Calculated properties

According to HSE, a missing Zr atom (V$_\text{Zr}$) in monoclinic ZrO$_2$ (total spin moment of 1 μB in the -1 charge state and 0 μB in the -2 charge state, with a metastable structure in the -1 charge state) (remark: one charge is never the lowest (negative U)) has a (-/2-) charge transition level above the VBM of 2.07 eV and a (-/2-) charge transition level below the CBM of 3.22 eV.
According to HSE, F_O in amorphous In-Ga-Zn-O (In:Ga:Zn = 4:1:1) (E$_F$ − E$_{CBM}$ = 0, vs. ½F$_2$ and ½O$_2$) (remark: a learned potential made the glass; not checked against measurements; some sites trap no further electrons) has a σ(E$_f$) over sites, q = +1 of 0.28 eV.
At the r²SCAN level, a Zn atom (bonded to 4 O; 3.87 Å from the defect) at an O vacancy (charge +2; the missing O was bonded to 1 In and 3 Zn; nearest metals Zn at 2.0 Å, Zn at 2.2 Å, Zn at 2.5 Å, In at 2.6 Å and Zn at 3.4 Å) in amorphous In-Zn-O with In:Zn = 1:1 (remark: such values missed their lab check; a learned potential made the glass) shows a ⁶⁷Zn NMR quadrupolar coupling parameter C_Q of 11.2 MHz and a η (EFG) of 0.24.
According to r2SCAN on HSE06 geometries, substitutional Cr on the Si site (Cr$_\text{Si}$) in 4H-SiC (4H polytype, charge 0, spin 1, on the quasi-cubic site of Si, about C3v symmetry, nucleus: Si with 4 C at 1.88 to 1.90 Å, 3.12 Å from the atom with the most spin, mean of 3 alike) (remark: the isotropic part lacks core polarization) has a ²⁹Si Fermi contact term of -15.1 MHz and a b(²⁹Si) (A∥ = a + 2b) of -1.15 MHz.
At the r²SCAN level, Al on Ti's site next to interstitial H in anatase TiO2 (space group I41/amd) (charge 0, C1 symmetry) shows a H–O bond length at the defect of 0.976 angstrom, a H···A distance (A = nearest acceptor faced by the defect H, here O) of 2.08 angstrom, a mean separation of the defect's aluminum atom from 5 neighbouring oxygen atoms of 1.895 angstrom and a total spin moment m$_{spin}$ of 0 μ_B.
At the r2SCAN+rVV10 level, a substrate-free HfO$_2$ film 8 cation layers thick, cut parallel to the (112) plane of the tetragonal P42/nmc crystal (indexed with a = 3.6 Å, b = 3.6 Å, c = 5.2 Å, coverage of 1 HCl per 36 Å² on each surface) (remark: not checked against measurements; it may have no barrier to the lower form; sensitive to the arrangement of H; only metastable; the k-mesh can miss a band edge) shows a mean IE of the two faces of 8.35 eV, a mean electron affinity of the two faces of 3.62 eV and a theoretical VBM–CBM gap (counting any surface states) of 4.73 eV.
According to harmonic transition-state theory on rev-vdW-DF2, the reaction BCl* + H* → HCl* + B* on Ru(0001) (remark: this method missed its lab check on barriers; only an estimate, as no saddle converged) has a base-10 logarithm of the per-site forward rate constant in s⁻¹ at 200 °C and unit coverages of -7.3, a base-10 logarithm of the per-site forward rate constant in s⁻¹ at 300 °C and unit coverages of -3.6, a base-10 logarithm of the per-site forward rate constant in s⁻¹ at 400 °C and unit coverages of -1.0 and a lg(k$_{rev}$/s⁻¹) at 300 °C, site-normalised, unit coverages of 10.1.
According to PBEsol on HSE06 geometries, As on Si's site next to interstitial N in diamond cubic Si (space group Fd-3m) (charge +1, spin 1/2, about C1 symmetry, nucleus: Si with 4 Si at 2.36 to 2.45 Å, 5.67 Å from the atom with the most spin) (remark: this charge is never the stable one; the isotropic part lacks core polarization) has a ²⁹Si Fermi contact term of -76.4 MHz and a b(²⁹Si) (A∥ = a + 2b) of -6.02 MHz.
At the r²SCAN level, an In atom (bonded to 5 O at 2.08 to 2.17 Å) in low-density a-InGaZnO$_4$ (ρ = 5.24 g/cm³) (non-defective cell, melt-quench realization 1) (remark: such values missed their lab check, which had only other elements; a learned potential made the glass) shows a ¹¹⁵In quadrupole coupling C_Q (eQV_zz/h) of -209 MHz and a η (EFG) of 0.78.
According to r2SCAN + harmonic transition-state theory, the oxygen vacancy (V_O) close to the interface of ZnO(11$\bar{2}$0) with amorphous Al$_2$O$_3$ (5.5 Å into the ZnO from interface 1, total charge +1, reaction: H in the O vacancy → the vacancy + H on a nearby anion) (remark: one path at one site in one model; only H's modes are counted; no tunnelling; not checked against measurements) has a forward kinetic isotope effect, k$_H$/k$_D$, at 125 °C of 1.4 and a forward kinetic isotope effect, k$_H$/k$_D$, at 400 °C of 1.4.
At the GGA-PBEsol level, the band of the O-H stretch of hydrogen-bonded OH bonded to Si (the highest in wavenumber of 3 such; one mode per cell) at the reacting site after the step O-H* + SiMe3(NMe2) → O-SiMe2(NMe2)* + CH4 on amorphous SiO$_2$ with 4.1 OH/nm² (supercell cross-section 1.5 nm²) (remark: not checked against measurements; one small patch, and a learned potential made the glass; the product may have lower forms; rough, from few k-points) shows an IR intensity per cell summed over both in-plane directions of 1500 km/mol.
At the RPBE//r2SCAN+rVV10 level, the reaction Ru(EtCp)(NC4H4) → C11H12NRu* + H* (by C-H scission; Ru(EtCp)(NC4H4) = (ethylcyclopentadienyl)(pyrrolyl)ruthenium) on clean Mo(110) (simulation cell cross-section 1.12 nm²) (remark: not checked against measurements) shows an E(adsorbed products) − E(separated reactants), with the surface annealed of -2.21 eV.